DFT-PBEsol gives titanium disulfide in I-42d (pressure: 1 GPa) a relative volume change of -5.705 %.
DFT-PBE predicts that Ge3Si3N8 in P-6 (at 5 GPa) has a relative volume change of -2.376 %.
DFT-PBE predicts that Co3RuSi8 in R-3m (pressure: 7.5 GPa) has a relative volume change of -3.819 %.
DFT-PBEsol gives hcp osmium (pressure: 2.5 GPa) a relative volume change of -0.556 %.